[mBJ] AlBiO3 (C2/m), constrained to the ScBiO3 lattice: reciprocal of the direction-averaged inverse hole effective mass = 2.333 m_0
[DFT-PBEsol] SrLa2Se2F4 (I4/mmm): reciprocal of the direction-averaged inverse hole effective mass = 0.523 m_0, GH = 43.83 GPa, E_VRH = 112.4 GPa, single-crystal elastic constant C11 = 145.3 GPa, single-crystal elastic constant C12 = 56.57 GPa
[DFT (LDA)] Ag3SO4F (P-43m), (001) biaxial strain, ε = -3.6%: reciprocal of the direction-averaged inverse hole effective mass = 1.336 m_0, energy relative to the unstrained structure = 5.842 meV/atom, mean in-plane normal stress in the tension-positive convention = -2.285 GPa
[DFT (LDA)] Li2PtBr6 (Fm-3m) (remark: doubtful): reciprocal of the direction-averaged inverse hole effective mass = 0.858 m_0
[DFT (LDA)] Se (C2221), -3% uniaxial strain along [010], other dimensions held: reciprocal of the direction-averaged inverse hole effective mass = 0.691 m_0 [measured: unstrained Se (trigonal, P3121): hole mass 1.4 m_e (density-of-states)]
[DFT-r2SCAN] Ba4Sn3O10 (I4/mmm) (remark: doubtful): reciprocal of the direction-averaged inverse hole effective mass = 1.427 m_0
[DFT-PBEsol] Hf2PtNiGe2 (R3m): reciprocal of the direction-averaged inverse hole effective mass = 0.564 m_0, GH = 74.68 GPa, E_VRH = 194.0 GPa, single-crystal elastic constant C11 = 262.2 GPa, single-crystal elastic constant C12 = 114.7 GPa
[rev-vdW-DF2] HgF (mercurous fluoride) (I4/mmm) (remark: doubtful): reciprocal of the direction-averaged inverse hole effective mass = 2.583 m_0
[SCAN+rVV10] β-Al2TiO5 (Cmcm): reciprocal of the direction-averaged inverse hole effective mass = 1.046 m_0